Computed values

With MS-PBEl, we obtain for the (11-20) face of SrGa2Si2 in P-3m1, #164 (6.3 Å film) a D(E) averaged from about 0.2 eV below to about 0.2 eV above EF of 0.232 states/eV per atom.
With HSE03+SOC, we obtain for a (11-20) surface slab of CaNiSi2 (about 8 Å thick (on the ordered crystal's own axes)) a D(E) averaged from about 0.2 eV below to about 0.2 eV above EF of 0.313 states/eV per atom.